* hexagonal Y3Mg3CuSn2 (space group P-62m): r²SCAN reflectance (λ = 450 nm) 48 %, reflectance (λ = 550 nm) 51 %, reflectance (λ = 633 nm) 56 %, reflectance (λ = 650 nm) 56 %